Simulation summary

Ca₃HfZr₂N₆ [No. 12], hydrogen interstitial (Hᵢ), optimal growth conditions for forming the defect
functional: r2SCAN with HSE06 band edges
ΔHf (EF = E_VBM + Eg/2): 0.72 eV

Mg₂Cu(011) [No. 70], top layer Mg, then Cu
functional: r²SCAN
shift of the outer Mg atoms toward the vacuum, relative to the slab midplane: -0.02 Å

La₃SbS₆(010) [No. 36], top layer Sb, then 2 S, S and 3 La
functional: r2SCAN+rVV10
surface energy σ: 0.75 J m⁻²

Ag₂SeO₃ (silver selenite) [No. 14], nitrogen incorporated on the oxygen sublattice (N_O), reduced coordinates (0.31, 0.22, 0.81), position 4e
functional: r2SCAN with HSE06 band edges
number of singly occupied orbitals in the +1 charge state: 2
number of singly occupied orbitals in the 0 charge state: 1
number of singly occupied orbitals in the -1 charge state: 0.00